| Compound | Space group | System | Method | Remark | Result |
|---|---|---|---|---|---|
| surface decomposition of AlCl₃I* to AlCl₂I* + Cl* on the Al termination of Al₃Ta(110) | - | - | rev-vdW-DF2 | this method missed its lab check | activation energy from the adsorbed reactant 0.69 eV |
| Pt(MeCp)(CH3) adsorbed on Pt(111) | - | - | rev-vdW-DF2 | - | net charge of the adsorbed species by Bader analysis 0.23 e; work-function difference between the surface with and without the adsorbate, one adsorbate per 1.29 nm² -1.22 eV; highest-frequency harmonic mode of the adsorbate 3047 cm^-1 |
| Rh | Fm$\bar{3}$m | Ti substituting for Rh at the (111) coherent twin boundary | RPBE on r2SCAN geometries | not checked against measurements | E$_{seg}$ at the site nearest the fault plane, negative for binding -0.056 eV; segregation energy at the lowest-energy site near the fault (negative = bound) -0.102 eV |
| otherwise uncovered (001) face of silicon in its 2×1 reconstruction | - | band of the Ge-H stretch of GeH bonded to three Si (2 modes per cell) at the reacting site before the step H* + H* → H2(g) (at neighbouring atoms of two dimers in one row (Ge-H and Ge-H)), lateral cell size 2.4 nm² | GGA-PBEsol | - | intensity-weighted mean harmonic frequency 2004 cm^-1 |
| interstitial O in a non-crystalline In-Ga-Zn mixed oxide (In:Ga:Zn = 2:1:2 by moles of metal) | - | at a site where it rests at charge 0 as a peroxide ion, with O bonded to Zn at 2.10 Å, In at 2.20 Å, In at 2.21 Å, and O bonded to In at 2.28 Å, In at 2.41 Å, In at 2.51 Å | HISS | a learned potential made the glass; not checked against measurements, and a related check on crystals missed; a single hole may be bound too weakly; one site in one model | correlation energy U including structural relaxation -1.64 eV |
| hydrogenated amorphous SiCN with 21 atomic percent hydrogen (simulated as Si$_{46}$N$_{32}$C$_{26}$H$_{28}$) | - | one NH3 molecule | PBE0-D3(BJ) on r2SCAN+rVV10 geometries | not checked against measurements; the glass is a bond-switching model; for the intact gas, which may also react with the glass; in some cells counted from a lower form of the glass | binding energy at the deepest site in the host (free gas as zero, negative if bound, median across 5 cells) -0.94 eV |
| a-InGaZnO (In:Ga:Zn = 2:2:1) | - | 12 non-hydroxyl O atoms (those within 4 Å of the defect) at interstitial H (charge -1; as a hydroxyl; nearest metals In at 2.6 Å, In at 2.8 Å, In at 2.9 Å, Ga at 3.0 Å and In at 3.1 Å) | r²SCAN | not checked against measurements; a learned potential made the glass; the structure isn't a minimum in HSE06; metals trap two of the electrons, and in HSE06 such forms are almost never as stable as charge +1; includes a lasting rearrangement of the glass; without the cell's charged background, about 0.2 eV higher per unit of positive charge | average initial-state O 1s core-level binding energy shift relative to the same atoms in the defect-free structure 0.04 eV |
| reaction Mo(Cp)* + H* → Mo* + CpH* on Mo(110) | - | - | optB88-vdW//rev-vdW-DF2 | this method puts whole depositions too far uphill | ΔE$_{r}$ (each adsorbed species calculated separately) 0.59 eV |
| amorphous Si$_{3}$N$_{4}$ surface with 4.3 NH$_{2}$ nm⁻² and 4.3 NH nm⁻² | - | reaction N-H* + Ta(NtBu)(NMe2)3 → N-Ta(NHtBu)(NMe2)3* (Ta(NtBu)(NMe2)3 = (tert-butylimido)tris(dimethylamido)tantalum), 1.16 nm² supercell, gas pressure 10 Pa | transition-state theory on HSE06-D3(BJ)//r2SCAN+rVV10 | r2SCAN+rVV10 missed its lab check on sticking probabilities; crowded by its periodic images; its edge-sharing tetrahedra may be unusually reactive; one patch of a glass that a learned potential made; the slab has a lower form; with estimated vibrations | log10 of the forward rate constant from the adsorbed state (s⁻¹) at 250 °C 5.0 |
| aqueous [Cr(C2H6O7P2)(H2O)4]⁺ | - | octahedral, quartet, ligand bound by 2 phosphoryl O, protonated at alcohol O and phosphoryl O ×2; ligand, in any protonation state: 1-hydroxyethane-1,1-diphosphonate | B3LYP-D4/C-PCM with no outer waters | - | highest harmonic frequency 3797 cm^-1 |
| gas-phase dissociation GeCl3(OEt)⁻ → GeCl3⁻ + OEt | - | - | ωB97M-V//ωB97X-D3(BJ) | not checked against measurements; a structure keeps a stray imaginary mode | ΔE$_{diss}$(0 K) 1.32 eV |
| YNiGe | Pnma | r2SCAN-relaxed structure, b < a < c | r2SCAN+SOC | - | ρλ along the a axis at constant λ 20.5 ×10⁻¹⁶ Ω m²; ρλ along the b axis at constant λ 11.0 ×10⁻¹⁶ Ω m²; ρ₀λ product along c (constant mean free path approximation) 22.4 ×10⁻¹⁶ Ω m²; ρ×λ figure of merit (constant mean free path, from the isotropic average of the conductivity tensor) 16.2 ×10⁻¹⁶ Ω m² |
| cyclo[CH(SiH$_{3}$)CHCHCHCH] adsorbate on PtSi(011) with Si termination (axes b < a < c) | - | - | rev-vdW-DF2 | this method missed its lab check | E$_{ad}$ (negative = bound) -2.02 eV; formation energy E$_{f}$ with respect to gaseous SiH$_{4}$, CH$_{4}$ and H$_{2}$ 3.97 eV |
| thermal ALD of NiSi$_{2}$ on Si-terminated NiSi$_{2}$(111) using Ni(iPr-dad)2 followed by SiH$_{2}$Cl$_{2}$ | - | doses: 10 Pa for 2 s then 100 Pa for 10 s, with 5 s purges, iPr-dad: 1,4-diisopropyl-1,4-diazabutadiene | a mean-field microkinetic model on optB88-vdW//rev-vdW-DF2 (worse than guessing on published processes) | this model missed its lab check; growth from the precursor alone may be false; the model has no sink for the precursor's carbon, so any that stays limits growth; some by-products' volatility is assumed; saturation is unsure, as dense layers rebuild the surface; no growth of NiSi2, with solid Si3N4 favoured; that may be false, as this functional puts deposition too far uphill | net Ni GPC at 100 °C 0.00 atoms/nm²; net Si GPC at 100 °C 0.00 atoms/nm² |
| W | Im$\bar{3}$m | O interstitial, lowest-energy state along the hop path | RPBE | the same calculation in PBEsol missed its lab check | trace of the relaxation volume tensor 9.9 Å3 |
| second saddle point on the path by which water, aided by H$_{3}$PO$_{4}$, cleaves the Si–N bond of the silicon nitride model compound SiF$_{3}$-N(SiH$_{3}$)$_{2}$ in aqueous solution | - | 3 further explicit waters, etchant at 1 mol/L, associative path; at this point: 2 H transfers | ωB97M-V/SMD//B3LYP-D4 | - | WBI of the Si–N bond to the leaving group 0.73; central Si atomic charge (IAO) 1.97 e; IAO charge on the leaving N -1.33 e |
| B1 MgO | - | N atom occupying an O lattice site, charge state +1, 2 unpaired electrons, free-carrier scattering neglected, defect concentration 1 × 10²⁰ cm⁻³, T = 300 K, RTA | r2SCAN + T-matrix and Boltzmann transport | this method missed its lab check on dopants that give free carriers; the defect's scattering is probably a little low; leaves out scattering by the defect's spin or reorientation | vibrational frequency below which modes carry 50% of the phonon heat flux 6.2 THz; phonon MFP Λ at κ$_{cum}$/κ$_{L}$ = 50% 26 nm |
| GaN(0001) with OH and H$_{2}$O coadsorbed in a 3:1 ratio and occupying all top-layer Ga sites | - | band of the O-H stretch of hydrogen-bonded OH2 bonded to Ga (the 2nd highest in wavenumber of 5 such; one mode per cell), lateral cell size 1.0 nm² | r2SCAN+rVV10 | not checked against measurements; the slab has an unscreened polarization field | IR band intensity per simulation cell (electric field along the surface normal) 3.4 km/mol |
| Σ17 [001] symmetric tilt grain boundary on the (410) plane of diamond-type C | - | - | r²SCAN | - | shortest C-C distance 1.45 angstrom |
| a-InGaZnO (In:Ga:Zn = 10:1:1) | - | O atom (bonded to 3 In; 3.18 Å from the defect) at interstitial H (charge -1; as a hydroxyl; nearest metals Zn at 2.5 Å, In at 2.6 Å, In at 2.6 Å, In at 3.0 Å and In at 3.3 Å) | LAK on r2SCAN geometries | such values missed their lab check; a learned potential made the glass; it may ionize in a larger cell; metals trap two of the electrons, and in HSE06 such forms are almost never as stable as charge +1 | NQCC C_Q for ¹⁷O 4.79 MHz |
| one N atom replacing one O atom in a-InGaZnO$_{4}$ cooled at a rate of 3 K ps⁻¹ | - | first shell of the O site before the defect is introduced: Zn at 1.98 Å, In at 2.15, 2.17 and 2.19 Å | HSE | a learned potential made the glass; not checked against measurements, and a related check on crystals missed; one site in one model | reaction energy for filling the oxygen vacancy with ½N$_{2}$ (charge state 0 → -1, Fermi level at the CBM, negative if favorable) 0.31 eV; reaction energy for filling the oxygen vacancy with ½N$_{2}$ (charge state +2 → -1, Fermi level at the CBM, negative if favorable) 0.90 eV |
| 2H-AlN | - | interstitial N, lowest formation energy configuration for each q | HSE | not checked against measurements | ε(+1/0) − E$_{VBM}$ at ΔV/V = -1.5% (hydrostatic) 2.181 eV; ε(+1/0) − E$_{VBM}$ at ΔV/V = +1.5% (hydrostatic) 2.209 eV; (+1/0) charge transition level above the VBM at -2% biaxial strain in the (001) plane 2.221 eV; (+1/0) charge transition level above the VBM at +2% biaxial strain in the (001) plane 1.955 eV; Fermi level above E$_{V}$ at which the stable charge state changes between +1 and 0, for the lowest-energy defect orientation at -1% strain under uniaxial stress along [100] 2.227 eV; Fermi level above E$_{V}$ at which the stable charge state changes between +1 and 0, for the lowest-energy defect orientation at +1% strain under uniaxial stress along [100] 2.146 eV |
| gaseous Fe(OAc)2⁻ | - | rearranged, anion of: bis(acetato)iron | ωB97M-V//ωB97X-D3(BJ) | - | spin degeneracy of the electronic ground state 4 |
| Al(CH3)2Cp adsorbed on Al/Rh-terminated RhAl(110) | - | - | detailed balance with unit sticking on optB88-vdW//rev-vdW-DF2 | the same calculation in rev-vdW-DF2 missed its lab check on binding energies | common logarithm of the desorption rate coefficient k$_{des}$ in s⁻¹ at 200 °C -2.3; common logarithm of the desorption rate coefficient k$_{des}$ in s⁻¹ at 300 °C 1.7; common logarithm of the desorption rate coefficient k$_{des}$ in s⁻¹ at 400 °C 4.4 |
| SrZn$_{11}$ | I4$_{1}$/amd | r²SCAN geometry | LAK | - | ballistic conductance per unit area across the (001) plane 0.268 ×10¹⁵ S/m²; ballistic conductance per unit area across the (100) plane 0.310 ×10¹⁵ S/m²; ballistic conductance per unit area across the (110) plane 0.304 ×10¹⁵ S/m²; ballistic conductance per unit area across the (101) plane 0.295 ×10¹⁵ S/m²; ballistic conductance per unit area across the (111) plane 0.304 ×10¹⁵ S/m² |
| gaseous In(hmds) | - | name: (bis(trimethylsilyl)amido)indium | ωB97M-V//ωB97X-D3(BJ) | - | N 2p contribution to the hole orbital after ionisation without geometry relaxation 32 %; In 5s contribution to the hole orbital after ionisation without geometry relaxation 32 %; In 5p contribution to the hole orbital after ionisation without geometry relaxation 16 %; C 2p contribution to the hole orbital after ionisation without geometry relaxation 9 %; r$_{rms}$ of the orbital vacated on vertical ionisation 2.3 angstrom |
| amorphous In-Ga-Zn oxide (In:Ga:Zn = 1:3:2) | - | O atom (of those within 4 Å) whose 1s level changes most at an O vacancy (charge 0) | r2SCAN with half a core hole | such values missed their lab check; a learned potential made the glass | defect-induced shift of the O K-edge XANES centroid for the same atom (mean of the 3 sites with 1 In + 2 Ga coordination) -0.32 eV; shift of the centroid of the O K-edge absorption (relative to the same atom without the defect, mean over the 3 sites where it's bonded to 1 In, 2 Ga and 1 Zn) -0.15 eV |
| gaseous Ta(NEt)F3⁻ | - | doublet, anion of: (ethylimido)trifluorotantalum | ωB97X-D3(BJ) | - | energy of zero-point vibrations 2.060 eV |
| an O vacancy with added N near the interface of amorphous SiO2 on amorphous InGaZnO4 | - | 1.6 Å into the amorphous SiO2 from interface 1 | HSE | one site in one model | total spin moment in charge state +1 0.00 μB; shortest bond length of the N atom, to O, charge state +1 1.55 angstrom; IAO charge of the N atom, charge state +1 -0.75 e |
| gas-phase ion-pair formation e⁻ + GeMe2(CF3) → GeMe2⁺ + CF3⁻ + e⁻ | - | - | ωB97M-V//ωB97X-D3(BJ) | not checked against measurements | 0 K thermochemical limit for the reaction 8.13 eV |
| clean Ru(0001) | - | reaction HfCp(NMe2)3 → C11H22HfN3* + H* (by C-H scission; HfCp(NMe2)3 = (cyclopentadienyl)tris(dimethylamido)hafnium) at a full inhibitor layer of 1,3-dimethylimidazol-2-ylidene (bound by IMe → C5H7N2* + ½ H2; 3.8 per nm²), less one molecule per cell,, lateral cell area: 1.57 nm² | rev-vdW-DF2//r2SCAN+rVV10 | not checked against measurements | transition-state energy relative to the separated reactants 0.63 eV; ΔE‡ (from the adsorbed state) 1.58 eV; E$_{TS}$(inhibited) − E$_{TS}$(uninhibited), each at its best site 2.96 eV |
| fragmentation of an isolated Lu(OH)$_{3}$ molecule into Lu(OH)$_{2}$⁻ and OH upon electron attachment | - | - | B2GP-PLYP-D3(BJ)//ωB97X-D3(BJ) | not checked against measurements | 0 K thermochemical limit for the reaction 4.25 eV |